DFT results

At the PBEsol on r2SCAN geometries level, 1/2[1-10](111) slip in Al3Sc (Pm-3m) (between atomic planes 2.36 Å apart) (remark: not checked against measurements) shows an unstable stacking fault energy γ_usf with relaxation only normal to the slip plane of 965 mJ/m² and a generalized stacking fault energy (GSFE) at the end of the slip path, relaxed only normal to the fault plane of 559 mJ/m². According to RPBE on r2SCAN geometries, the intrinsic stacking fault on (111) in Pt (Fm-3m) (under 2% compressive biaxial strain in the plane) (remark: not checked against measurements) has a planar fault energy of 207 mJ/m². According to RPBE-D3//r2SCAN+rVV10, ZrCp(NMe2)3 adsorbed on hydroxylated α-Al2O3(0001), with 15.3 bridging OH per nm² (coverage 0.73 per nm², intact) (remark: not checked against measurements) has an adsorption energy, negative when adsorption is favourable of -1.18 eV. At the ωB97M-V/SMD//B3LYP-D4 level, the aqueous cleavage of the Si-Cl bond of SiCl2(OH)-Cl by HF (3 further explicit waters, etchant at 1 mol/L, associative path) (remark: this method missed its lab check) shows a relative Gibbs energy of the pre-reactive complex (25 °C, separated reactants as zero) of 16.5 kJ mol⁻¹, a free energy of activation from the separated reactants to the first transition state at 25 °C (Si–F bond formation with 2 hydrogen transfers) of 45.2 kJ mol⁻¹, a ΔG of the adduct intermediate with respect to the separate reactants at 25 °C of -0.7 kJ mol⁻¹, a G(TS2) − G(separated reactants) for the Si–Cl bond-breaking step at 25 °C of 4.9 kJ mol⁻¹ and a product-complex free energy at 25 °C, referenced to the free reactants of -27.0 kJ mol⁻¹. According to HSE06 ΔSCF on r2SCAN geometries, gold at the silicon position (AuSi) in α-quartz SiO2 (charge -3, atom: O with 1 Si at 1.60 Å and 1 Au at 2.04 Å, 2.0 Å from the defect) (remark: such values missed their lab check) has an EB(O 1s) − EB(O 1s, perfect crystal) of -5.03 eV. According to DFT (r2SCAN), the complex formed by carbon at the oxygen position and the hydrogen interstitial (C(O)–H(i)) in baddeleyite-type HfO2 (on the O site with 3 Hf neighbours at a mean 2.08 Å, net spin 1 μB at charge +2 and 0 μB at charge +1) (remark: it has rearranged away from the named sites; one charge is never the lowest (negative U); such energies were too low in their lab check) has a vertical emission energy for radiative electron capture at charge state +2 of 1.79 eV and a vertical optical ionization energy, electron to the conduction band, initial charge state +1 of 3.93 eV. At the LC-ωPBE-D3(BJ)/SMD//B3LYP-D4 level, Si–Si bond rupture in aqueous medium with OH⁻ as the etching species (silicon represented by the cluster SiHF2–SiH3) (3 further explicit waters, etchant at 1 mol/L, an alternative to the lowest path found, associative path) (remark: this method missed its lab check; rough, as a constrained structure stands in for a saddle) shows a Gibbs energy of activation at 25 °C taken as the largest increase from the reactants or any preceding minimum of 67.2 kJ mol⁻¹. According to HSE06 on r2SCAN+rVV10 geometries, Sr-substituted polar orthorhombic HfO2 with Sr on 3.12% of cation sites and 1.56% of the O sites vacant to compensate it ((111) film at -2% biaxial strain, one quasi-random Hf31SrO63 cell, uniform polarization reversal with oxygen crossing the cation planes, through Pbcm) (remark: not checked against measurements) has a polarization reversal barrier of 165.9 meV per formula unit. According to r2SCAN+rVV10, atomic Cl adsorbed on the clean TaC(100) surface (coverage 0.78 per nm²) (remark: this method missed its lab check) has an adsorption energy, negative when adsorption is favourable of -4.05 eV and a binding energy relative to ½ Cl2 (negative = more stable than ½ Cl2) of -2.74 eV. According to harmonic transition-state theory on optB88-vdW//rev-vdW-DF2, *SiCl2F → *SiCl2 + *F on CoSi2(111) (Si-terminated) (remark: the same calculation in rev-vdW-DF2 missed its lab check on barriers) has a log10(kf/s⁻¹) at 200 °C of 6.3, a log10(kf/s⁻¹) at 300 °C of 7.4, a log10(kf/s⁻¹) at 400 °C of 8.2 and a log10 of the backward rate constant in site⁻¹ s⁻¹ at 300 °C and unit coverages of 10.2. At the RPBE//rev-vdW-DF2 level, CH3CH2CH2CH3 adspecies on the Si termination of C54 TiSi2(111) (remark: the same calculation in rev-vdW-DF2 missed its lab check) shows a surface binding energy of the adsorbate, Eb (negative if bound) of 0.19 eV and a formation energy ΔEf with respect to gaseous CH4 and H2 of 2.58 eV. According to DFT (r2SCAN), wurtzite Al0.67Sc0.33N with B on 16.7% of the cation sites ((0001) film at -1% biaxial strain, one quasi-random Al24Sc16B8N48 cell, single domain) (remark: not checked against measurements) has a stiffness coefficient C11 of 299 GPa, a stiffness coefficient C12 of 159 GPa, a stiffness coefficient C13 of 124 GPa, a stiffness coefficient C33 of 228 GPa and a stiffness coefficient C44 of 90 GPa.